Computed values

According to r2SCAN+rVV10, CuBC4N4 (P-43m) has a self-trapped hole level depth of 0.85 eV and a hole self-trapping energy of 0.31 eV.

At the r2SCAN level, a (01-11) slab of Nd2TeS2 (#164) shows a surface energy σ of 0.47 J m⁻².

At the py-sc-fermi, on r2SCAN's energies with HSE06's band edges level, ThSiO4 (P21/c) (remark: or less) shows a log10 of the free electron concentration in cm⁻³ at 300 K of 0.00.

According to r2SCAN+rVV10, a (111) slab of InSb15Br48 (#8) has a surface energy σ of 0.15 J m⁻².

At the r2SCAN level, the (121) surface of CaPdCu (Imma) shows a work function Φ of 3.26 eV.

According to r2SCAN, Pd12ZnBi3 intermetallic (#123) has a net spin moment of 0.00 Bohr magnetons per atom.

At the HSE06 level, the lithium silver fluoride LiAg26F27 (#225) shows a theoretical bandgap of 1.36 eV.

At the ensemble Monte Carlo (on r2SCAN's valleys corrected by HSE06) level, CdAlSbTe (#160) (bands: hse06, direction: fastest, kelvin: 300, field: 100, length: 50) shows an electron mobility parallel to the electric field (Monte Carlo) of 1400 cm²/(V s).

At the HSE06 level, CuC6O2NH4 (Fdd2) shows a theoretical bandgap of 2.20 eV.

According to r2SCAN+rVV10, the yttrium palladium telluride Y7Pd2Te2 (#44) (remark: the magnetic order is undecided) has a maximum atomic magnetic moment μ_max of 0.05 Bohr magnetons, a μ_0M of 0.02 T, a Fermi-level spin polarization magnitude of 11 % and an E(lowest non-FM order) − E(FM) of 2 meV per magnetic atom.

According to r2SCAN, a (10-1) slab of cadmium beryllium gold oxide Cd15Be8AuO24 (#1) (remark: may be polar) has a surface energy σ of 0.98 J m⁻².

At the r2SCAN level, CrCo5 intermetallic (#38) shows a maximum atomic magnetic moment μ_max of 2.10 Bohr magnetons, a μ_0M of 1.02 T and a Fermi-level spin polarization magnitude of 43 %.

According to r2SCAN, Hf2Fe7 (C2/m) has a maximum atomic magnetic moment μ_max of 2.71 Bohr magnetons, a μ_0M of 1.48 T, a Fermi-level spin polarization magnitude of 14 % and an E(lowest non-FM order) − E(FM) of 79 meV per magnetic atom.

At the r2SCAN level, Pd5GeSb (#123) shows a cell volume per atom of 16.2 Å³/atom.

At the the study of doping limits (r2SCAN, against HSE06's band edges) level, the barium zirconium oxide BaZrO3 (#194) shows an n-type Fermi-level limit below E_C of 0.04 eV, a p-type doping limit relative to the valence band maximum of 1.10 eV and a minimum of the electron and hole doping limits of 0.04 eV.

According to r2SCAN, ZnSiSbP (#24) has a mass per unit volume of 4.46 g/cm^3, an energy relative to competing phases of 103 meV atom⁻¹ and an E_coh of 3.15 eV per atom.

According to r2SCAN, NaAlSeS (#24) has a cell volume per atom of 24.1 Å³/atom.

According to r2SCAN, DyZnGa intermetallic (#194) has a mass per unit volume of 8.29 g/cm^3, an energy relative to competing phases of 29 meV atom⁻¹ and a DOS at E_F of 0.38 per eV per atom.

According to r2SCAN, the (001) surface of V3GaN (Cmcm) has a surface energy σ of 2.29 J m⁻².

At the r2SCAN level, La3AlSn3 (Cmcm) shows a mass per unit volume of 6.23 g/cm^3, an energy relative to competing phases of 91 meV atom⁻¹, an E_coh of 4.32 eV per atom and a DOS at E_F of 0.55 per eV per atom.

At the the study of a defect (r2SCAN+rVV10, against HSE06's band edges, with one trapped carrier's self-interaction removed) level, interstitial P in Zn3TeSe2 (Cc) shows a defect formation energy E_f (E_F at midgap, most favorable chemical potentials) of 2.94 eV and a formation energy of the interstitial with the Fermi level at midgap, referenced to the pure element of 2.94 eV.

At the r2SCAN+rVV10 level, InPS4 (#82) shows a hole effective mass in the lightest direction of 0.74 m₀, a highest hole effective mass in any crystal direction of 1.16 m₀, an energy separation between the VBM and the opposite-spin valence band edge of 0.00 eV and a VB1–VB2 splitting at the VBM of 0.56 eV.

At the r2SCAN+rVV10 level, CuAlSiSe4 (#82) shows a cell volume per atom of 22.8 Å³/atom.

According to r2SCAN, a (10-10) slab of silver indium gallium oxide Ag2InGaO4 (#164) has an ionization energy of 5.62 eV.